DFT results

| crystal | system | method | remark | C_Q(¹⁷O) [MHz] |
|---|---|---|---|---|
| amorphous InGaZnO₄ (a-InGaZnO₄) | O atom (bonded to 2 In and 1 Ga; 3.76 Å from the defect) at an O vacancy (charge 0; the missing O was bonded to 2 In and 2 Zn; nearest metals In at 1.7 Å, Zn at 1.8 Å, In at 2.4 Å, Ga at 3.0 Å and Zn at 3.5 Å) | LAK on r2SCAN geometries | such values missed their lab check; a learned potential made the glass; includes a lasting rearrangement of the glass | 4.53 |